Computed values

Compound & Symmetry & Case & Functional & Remark & Result \\
\hline
(100) TiPtSi2 surface & Pmn21 & slab thickness = 7.1 Å & DFT-PBEsol & - & work function 4.46 eV \\
(010) CoPt2Ni2 surface & Imm2 & slab thickness = 7.2 Å & EAM (force field) & - & surface energy 2.36 J/m² \\
(111) antifluorite potassium sulfide surface & - & slab thickness = 12.9 Å & DFT-r2SCAN & - & surface energy 0.20 J/m² \\
(111) LuIn3 surface & Pm-3m & slab thickness = 10.4 Å & SCAN & doubtful: it includes the strain energy of another functional's geometry & surface energy 0.74 J/m² \\